At the rev-vdW-DF2 level, a neutral Bi-on-Te antisite (site 1 of 4) in SnBi4Te7 [P-3m1] (36-atom cell, from the pure elements) shows a formation energy of 1.26 eV.